When a single Al adatom on Ir(111) under 1.5% of biaxial compression is calculated with r²SCAN+rVV10, the d_min(adatom–Ir) at the saddle point of the lowest-energy hopping path is 2.39 angstrom, the adatom z coordinate at the saddle point of the easiest hop, with the clean surface's topmost atom at z = 0 is 1.98 angstrom, the q_Bader(TS), lowest-barrier hop is 1.33 e and the absolute value of the Hirshfeld-projected spin moment on the adatom, easiest-hop TS is 0.32 Bohr magnetons.